Computed values

Q: What does r²SCAN give for an O atom (bonded to 1 In, 1 Ga and 1 Zn; to 2 In, 1 Ga and 1 Zn without the defect; 3.95 Å from the defect) at interstitial H (charge +1; as a hydroxyl; nearest metals In at 2.6 Å, In at 2.6 Å, Ga at 2.8 Å, Zn at 3.1 Å and In at 3.1 Å) in InGaZnO₄ (amorphous, low density, 5.53 g/cm³) (remark: not checked against measurements; a learned potential made the glass; includes a lasting rearrangement of the glass; without the cell's charged background, about 0.2 eV higher per unit of positive charge; with the core hole its sign may differ)?
A: The initial-state ΔBE(O 1s) vs. the O mean in the defect-free film is -0.19 eV and the initial-state ΔBE(O 1s) vs. the same atom without the defect is -0.15 eV.